Computed values

r2SCAN run on HgZn5Te6 (R3), neutral Te vacancy (site 1 of 4), 24-atom cell finished: average outward breathing displacement of the defect's nearest neighbours = -0.234 Å, maximum change in position of a host atom = 2.354 Å